Simulation summary

Calculations on W-substituted Ti<sub>5</sub>Si<sub>3</sub>(0001) (one Si replaced in the terminating Si/Ti plane) with rev-vdW-DF2 (remark: this method missed its lab check on pure metals) yield a substitutional energy of W at the Si site (μ_W and μ_Si from the pure solids) of 2.99 eV.

Calculations on substitutional Co on a top-layer N site of the TiN(100) surface (Co relaxes off the site) with BEEF-vdW on rescaled rev-vdW-DF2 geometries (remark: the same calculation in rev-vdW-DF2 missed its lab check on pure metals; a lower state may have been missed) yield a substitution energy (Co taken from ferromagnetic solid Co, N returned to gaseous NH3 minus 3/2 H2) of 2.98 eV.

With RPBE on rescaled rev-vdW-DF2 geometries, we obtain for the TiSi(210) slab with one Ru atom substituted at the Si site 3.4 Å below its Si/Ti-terminated surface (axes b < c < a) (remark: the same calculation in rev-vdW-DF2 missed its lab check on pure metals) a substitutional energy of Ru at the Si site (μ_Ru and μ_Si from the pure solids) of 1.29 eV and a seg. energy (ref. like site at depth 5.0 Å, negative favors this site) of -0.12 eV.